r2SCAN predicts that PtPd₆Au₂(100) surface (C2/m, no. 12) (8.3 Å slab) has a work function of 5.04 eV.
HSE06 gives Au₂ZnAl₂(100) surface (Pmmn, no. 59) (10.7 Å slab) a work function of 4.62 eV.
r2SCAN gives Ca₂Ir₂Ni(100) surface (Immm, no. 71) (10.8 Å slab) a work function of 3.31 eV.
HSE06 gives Ti₂RuNi₂Al₅(110) surface (P4/mmm, no. 123) (4.1 Å slab) a work function of 4.34 eV.
optPBE-vdW gives a gallium-for-titanium substitution (Ga_Ti) in a sheet of HfTiSSe₃ (substituted fraction x = 1/6) a work function of 6.05 eV.
AM05 predicts that the (100) surface of HfTiSi (P4/nmm) (11.2 Å film) has a work function of 3.40 eV.
LDA predicts that CuSn₄(101) surface (P4/nbm, no. 125) (6.4 Å slab) has a work function of 4.25 eV.
r2SCAN+rVV10 gives an isolated sheet of Nb₂CSe₂ (R3̄m, no. 166) (number of layers: 2) (remark: doubtful: the differences between the cells may be largely numerical noise or rounding) a work function of 5.22 eV.
HSE12s gives Ag₇Cu₂(100) surface (C2/m, no. 12) (8.6 Å slab) a work function of 4.02 eV.
PBEsol predicts that a (110)-oriented film of BaSr₂Zn (film thickness ~8 Å, plane indexed on the ordered lattice) has a work function of 2.55 eV.
mBEEF predicts that Y₃NiIn₃Sn₂(101̄0) surface (P6̄2m, no. 189) (13.0 Å slab) has a work function of 3.64 eV.
PBEsol predicts that the (110) surface of NbW2Mo (F-43m) (9.0 Å film) has a work function of 4.70 eV.
MS-PBEl gives a (110)-oriented film of Pd₂AuBi (t ≈ 9 Å, outermost Au atoms replaced with Pt) a work function of 4.60 eV.
HSE06 gives ordered Hf₀.₅Ti₁.₅Pd(110) surface (P4mm, no. 99) (8.8 Å slab) a work function of 3.90 eV.
PBEsol gives AuSnSb₂(100) surface (Cmmm, no. 65) (11.8 Å slab) a work function of 4.12 eV.
LDA gives the (11-20) surface of Cr4InAlC2 (P-6m2) (4.3 Å film) a work function of 4.15 eV.
HSE06 predicts that a (010)-oriented film of ScAu₅ (t ≈ 8 Å, outermost Au atoms replaced with Cu) has a work function of 3.49 eV.
PBEsol gives a (110)-oriented film of Pd₂AgSb (thickness: approx. 9 Å, indexing: ordered cell, substitution: Au for outermost Ag) a work function of 4.94 eV.
PBEsol+SOC gives MnNi₂Al₃(110) surface (P4/mmm, no. 123) (4.0 Å slab) a work function of 4.68 eV.
r2SCAN predicts that CaCrO₃(001) surface (Pnma, no. 62) (7.8 Å slab) (remark: not the ground state) has a work function of 5.21 eV.
HSE06 predicts that TaNbNi₂Al₄(010) surface (Cm, no. 8) (9.4 Å slab) has a work function of 4.24 eV.
vdW-DF-cx predicts that the (11-20) surface of SrTiSn3 (P63/mmc) (3.5 Å film) has a work function of 4.03 eV.
PBEsol gives Ta₄GaAlC₂(112̄0) surface (P6̄m2, no. 187) (7.7 Å slab) a work function of 3.90 eV.
HISS+SOC gives PtCuGa₄(101) surface (P4/mmm, no. 123) (13.5 Å slab) a work function of 4.35 eV.